DFT results

We ran r2SCAN on TaZrSrBaO6 (space group P4/nmm, tetragonal) (+0.75% shear, axes [001] and [110]) (remark: doubtful: the cell may not be fully relaxed) and found that its shortest Ba nearest-neighbour distance is 2.909 Å.
We ran r2SCAN on AgScBaSe3 (space group P21/m, monoclinic) and found that its shortest Ba nearest-neighbour distance is 3.255 Å and its longest Ba bond length in the first coordination shell is 3.475 Å.
When Ba3Ag2Sb4 (space group C2/m) is calculated with r2SCAN, the shortest Ba nearest-neighbour distance is 3.569 Å and the longest Ba bond length in the first coordination shell is 3.829 Å.
When CdBa2N2 (space group I4/mmm, tetragonal) is calculated with r2SCAN (remark: doubtful), the shortest Ba nearest-neighbour distance is 2.611 Å and the longest Ba bond length in the first coordination shell is 2.611 Å.
When Ba6SSe3Te2 (space group C2/m, monoclinic) is calculated with HSE06, the shortest Ba nearest-neighbour distance is 3.274 Å and the longest Ba bond length in the first coordination shell is 3.466 Å.
We ran HSE06 on Sc2Ba2O5 (space group Pbam, orthorhombic) (P = 8 GPa) (remark: doubtful: two programs disagree under PBEsol) and found that its shortest Ba nearest-neighbour distance is 2.634 Å.
We ran r2SCAN on Ba3Bi2O7 (space group I4/mmm) (+3% biaxial strain in the (001) plane) (remark: doubtful: two programs disagree under PBEsol) and found that its shortest Ba nearest-neighbour distance is 2.508 Å.